Formula, Space group, Case, expt., Method, Remark, Result
matlockite-type BaFCl, -, -, bulk modulus = 62 GPa, PET-OMAD-S (machine-learned potential), -, bulk modulus K 45 GPa
c-boron monoarsenide, -, +0.75% biaxial strain in the (001) plane, -, PBEsol on HSE06 bands with spin–orbit coupling, -, "mean mobility of electrons over crystal directions at room temperature 2006 cm²/Vs; electron mobility μn (avg. in strained plane, T = 300 K) 2786 cm²/Vs; mobility of electrons along the normal to the strained plane at room temperature 446.2 cm²/Vs; hole mobility at room temperature averaged over x, y and z 3792 cm²/Vs; μp (∥ strained plane, avg., 300 K) 3936 cm²/Vs; μp normal to the strained plane at room temperature 3502 cm²/Vs"
zinc blende boron monophosphide, -, +1.5% uniaxial strain along [111], -, PBE+D3(BJ), -, "E_strain 3.251 meV per atom; σ (uniaxial, tension positive) 6.128 GPa"
InAlO3, R3m, -2.4% biaxial strain in the (0001) plane, -, PBEsol, doubtful, hole eff. mass (directional harmonic avg.) 1.375 m_e
TiNiSi, F-43m, +2.4% uniaxial strain along [001], -, LDA, -, hole eff. mass (directional harmonic avg.) 1.106 m_e; E_strain 5.435 meV per atom
zinc-blende AlP, F-43m, "+2% biaxial strain in the (001) plane, other dimensions held", "unstrained AlP (zincblende, F-43m): band gap = 2.45 eV (298 K, indirect)", GW (G0W0@PBE), -, calculated VBM–CBM gap 2.24 eV
Hf2CN, P4/mmm, -, -, PBEsol, -, electronic density of states near the Fermi level (within about 0.4 eV) 0.213 states/eV per atom; Hill shear modulus 208.7 GPa; isotropic Young's modulus in the Voigt–Reuss–Hill (VRH) scheme 499.7 GPa; maximum zone-centre vibrational frequency of the computational cell 585.6 cm⁻¹; ΔH_mix relative to HfC (Fm-3m) and HfN (Fm-3m) -63.33 meV per atom; ν (Hill average) 0.197
ZrVN, P4/nmm, -, -, r2SCAN, without LO-TO splitting, highest-frequency Γ mode without LO–TO splitting 502 cm⁻¹
hcp cadmium metal, -, at 2 GPa, -, r2SCAN, -, electronic density of states near the Fermi level (within about 0.2 eV) 0.200 states/eV per atom; mean carrier speed at the Fermi energy 15.14 10⁵ m/s
NiAs-type nickel monoantimonide, -, -, -, r2SCAN, without LO-TO splitting, highest-frequency Γ mode without LO–TO splitting 258 cm⁻¹
GaAl2P2N, I-4m2, -, -, PET-OMat-S+D3(BJ) (machine-learned potential), -, ΔEf -0.63 eV per atom
HfTiSi4, F222, -, -, optB88-vdW, -, electronic density of states near the Fermi level (within about 0.2 eV) 0.352 states/eV per atom